Ti$_2$IrGe$_5$ [C222, No. 21]; PET-OMat-S (machine-learned potential); shear modulus (Hill average): 37.72 GPa; Young's modulus (Hill average): 102.3 GPa; Poisson's ratio (Hill average): 0.356; longitudinal speed of sound in a polycrystal: 4.457 km/s; transverse speed of sound in a polycrystal: 2.106 km/s; elastic Debye temperature: 280.6 K